At the DFT-r2SCAN level, orthorhombic LaNiCuAl5 (Imm2) shows an ε_1 at 633 nm of 1.2 and an Im(ε) at 633 nm of 32.